First-principles data

[DFT-PBEsol] AgBa2Br6Na (R3): mean clamped-ion dielectric constant = 3.485, zero-frequency electronic refractive index (directional average) = 1.867, double refraction (ne − no) = -0.024